Calculated properties

* cubic Sr₂AlSbO₆ (Fm-3m, No. 225), at 15 GPa: PBE unit-cell parameter a 7.658 Å, ρ 6.211 g/cm³, average nearest-neighbor distance 2.048 Å, shortest Sb nearest-neighbour distance 1.956 Å, longest Sb bond length in the first coordination shell 1.956 Å, relative volume change -7.794 %
* Ta3Fe8Al (P3m1): PBE unit-cell parameter a 4.767 Å, cell parameter along the c axis 7.815 Å
* trigonal NbWS₂Te₂ (P3m1, No. 156), -1.5% uniaxial strain along [11-20]: PBE+D3(BJ) unit-cell parameter a 3.380 Å, cell parameter along the c axis 12.90 Å, ρ 7.827 g/cm³, average nearest-neighbor distance 2.536 Å, shortest Te nearest-neighbour distance 2.717 Å, longest Te bond length in the first coordination shell 2.785 Å
* monoclinic TaW₂Mo (P2/m, No. 10), +1.5% biaxial strain in the (001) plane: PBEsol unit-cell parameter a 2.798 Å, length of lattice vector b 4.560 Å, cell parameter along the c axis 5.191 Å, ρ 16.44 g/cm³, average nearest-neighbor distance 2.709 Å, shortest Mo nearest-neighbour distance 2.711 Å
* hexagonal CuMg₄As₃ (P-6m2, No. 187), at 6 GPa: PBEsol unit-cell parameter a 4.488 Å, cell parameter along the c axis 8.399 Å, ρ 4.370 g/cm³, average nearest-neighbor distance 2.613 Å, shortest As nearest-neighbour distance 2.515 Å, longest As bond length in the first coordination shell 2.592 Å
* monoclinic ordered Ga₀.₆₂₅Al₀.₃₇₅N (Cm, No. 8): PBE unit-cell parameter a 11.02 Å, length of lattice vector b 6.368 Å, cell parameter along the c axis 5.168 Å, ρ 4.960 g/cm³, average nearest-neighbor distance 1.921 Å, interaxial angle β in the conventional cell 90.04 degrees
* hexagonal Ni₈In₃Bi (P-6m2, No. 187), at 6 GPa: PBE unit-cell parameter a 4.293 Å, cell parameter along the c axis 10.46 Å, ρ 10.17 g/cm³, average nearest-neighbor distance 2.510 Å, shortest In nearest-neighbour distance 2.479 Å, longest In bond length in the first coordination shell 2.796 Å
* monoclinic ZrMoS₄ (P2/m, No. 10), at 8 GPa: rev-vdW-DF2 unit-cell parameter a 5.419 Å, length of lattice vector b 3.302 Å, cell parameter along the c axis 5.744 Å, ρ 5.096 g/cm³, average nearest-neighbor distance 2.435 Å, shortest Mo nearest-neighbour distance 2.421 Å